gaseous RuBr2, name: ruthenium dibromide by ωB97M-V//ωB97X-D3(BJ) (remark: a ground state's spin is unsure) -> energy of the optimised cation relative to the vertically ionised molecule -0.39 eV
gaseous ICN, name: cyanogen iodide by ωB97M-V//ωB97X-D3(BJ) -> energy of the optimised cation relative to the vertically ionised molecule -0.03 eV, E(anion//anion) − E(anion//neutral) -1.53 eV